Calculated properties

When orthorhombic MoHfP2 (Imm2) is calculated with PET-MAD-S 1.6 (machine-learned potential), the volume per atom is 16 Å³/atom.
When a P atom occupying a Si lattice site (site 5 of 5) in triclinic ordered Ge0.375Si0.625 (P1) (1 in 20) is calculated with vdW-DF (remark: doubtful: it includes the strain energy of another functional's geometry), the substitutional energy is 0.5 eV.
We ran PW91 on the (001) B20 NiSi surface (8.9 Å film) and found that its vacuum work function is 4.6 eV. Experiment gives NiSi (Pnma) a work function of 4.7 eV.
We ran DFT (PBEsol) on a neutral Na vacancy in NaBaCeAsO6 (F-43m) (40-atom cell) and found that its average outward relaxation of the first-neighbor shell around the defect is 0.075 Å and its maximum host-atom displacement is 0.079 Å.
We ran PW91 on PbSnTeSe (P4/mmm) and found that its computed bandgap energy is 0.0 eV.
When orthorhombic ordered Ge0.5Sn0.5S0.5Te0.5 (Amm2) is calculated with rev-vdW-DF2, the unit-cell parameter a is 4.208 Å, the cell length b is 4.171 Å, the lattice parameter c is 11.81 Å, the ρ is 5.623 g/cc, the nearest-neighbor distance averaged over all atoms is 2.677 Å and the average interlayer spacing is 5.906 Å.
When a neutral Au vacancy in tetragonal AgAuCa2Sb4 (P-4m2) (32-atom cell, from the pure elements) is calculated with SevenNet-l3i5 (machine-learned potential) (remark: doubtful: it relaxed to a cell whose proportions differ from the given one's by over 8%), the energy of formation is 1.0 eV.
We ran DFT (PBEsol) on a S atom occupying a N lattice site in tetragonal NbTiN2 (I4_1/amd) (12.5% S) and found that its unit-cell parameter a is 4.395 Å, its lattice parameter c is 8.813 Å, its ⟨dNN⟩ (dopant site, 6-fold coordination) is 2.405 Å and its ΔV/V (per-atom volumes) is 7.195 %.
When Zr substituting for W (next to 6 Ge and 4 Si) in WSiGe (Pmmn) (1 in 8) is calculated with DFT (r2SCAN), the density of states within about 0.4 eV of the Fermi energy is 0.214 states/eV per atom.
We ran DFT (PBEsol) on a Si atom occupying a Ga lattice site in wurtzite GaAs (P6_3mc) (1 in 18) and found that its unit-cell parameter a is 4.016 Å, its lattice parameter c is 6.597 Å, its ⟨dNN⟩ (dopant site, 4-fold coordination) is 2.403 Å and its ΔV/V (per-atom volumes) is 0.101 %.
When the (110) tetragonal FeCrV2 surface (P4/mmm) (8.1 Å film) is calculated with DFT (PBEsol) (remark: doubtful), the vacuum work function is 4.8 eV.
When the (11-20) surface of ZnSiN2 (P3m1) (4.6 Å film) is calculated with HSE06@PBE, the ionization potential (IP) is 6.6 eV.